[HSE06] Si on Se's site in free-standing monolayer 1T-SnSe2 (remark: the same atoms are lower as another defect; such sites, shapes and spins missed their lab check): net spin polarization N_↑ − N_↓ in the 0 charge state = 0.0 Bohr magnetons, d_min(Si–Se) in charge state 0 = 2.30 Å, q_Bader(Si), charge state 0 = 0.61 e, net spin polarization N_↑ − N_↓ in the -1 charge state = 1 Bohr magnetons, d_min(Si–Sn) in charge state -1 = 2.61 Å, q_Bader(Si), charge state -1 = 0.01 e
[RPBE//rev-vdW-DF2] reaction ZrCpCl3(g) + 7/6 Si3H8(g) → ZrSi2(s) + CpH(g) + 3/2 SiCl2(g) + 25/6 H2(g) (remark: this method missed its lab check, putting depositions too far uphill): electronic energy of reaction = 3.03 eV, ΔrG at 200 °C, pi = 1 bar for every gas = 0.41 eV, ΔrG at 300 °C, pi = 1 bar for every gas = -0.08 eV, ΔrG at 400 °C, pi = 1 bar for every gas = -0.58 eV